DFT (r2SCAN) gives an O–Al defect pair (OC–AlC) in cubic diamond (carbon) (charge -2, C1 symmetry, atom: the defect's O, with 1 C and 1 Al as neighbours) a bond angle C-O-Al of 123 degrees.